wurtzite-type Ga$_{0.67}$Sc$_{0.33}$N(0001) capacitor with Al-terminated NiAl(001) electrodes at zero bias, 8 cation planes thick, ordered alloy with zigzag chains of the rarer cation, CsCl-type NiAl strained to fit the film, abrupt single-domain model, planes counted from the interface that the polarization points away from by r2SCAN+rVV10 (remark: not checked against measurements) -> average cation Bader charge in cation layer 1 1.67 e, average cation Bader charge in cation layer 2 1.69 e, average cation Bader charge in cation layer 3 1.69 e, average cation Bader charge in cation layer 4 1.70 e, average cation Bader charge in cation layer 5 1.70 e, average cation Bader charge in cation layer 6 1.69 e
InGaZnO$_{4}$ (R3m) doped with titanium to 4.9×10²⁰ atoms/cm³ (4% of the zinc sites), crystal with Ga and Zn in separate layers, periodic array of neutral dopants, at the undoped r2SCAN lattice, no spin-orbit coupling by LAK on r2SCAN geometries (remark: not checked against measurements) -> folding-corrected band slope dE/dk at the Fermi surface relative to the undoped band's 0.97, unfolded-band spectral weight at k$_{F}$ 97 %, Ti band character at E$_{F}$ 0.5 %, replaced-atom character of the undoped band at the Fermi surface 0.3 %